Calculated properties

r2SCAN meta-GGA run on underdense amorphous InGaZnO4 of density 5.24 g/cm³, O atom (bonded to 2 In and 1 Zn; 3.96 Å from the defect) at an O vacancy (charge 0; the missing O was bonded to 3 In and 1 Zn; nearest metals In at 1.5 Å, In at 2.0 Å, Zn at 2.8 Å, In at 2.8 Å and In at 3.3 Å) (remark: not checked against measurements; a learned potential made the glass; with the core hole its sign may differ) finished: initial-state O 1s binding-energy shift (relative to its element's mean in the defect-free film) = -0.65 eV, initial-state O 1s binding-energy shift (relative to the same atom without the defect) = 0.20 eV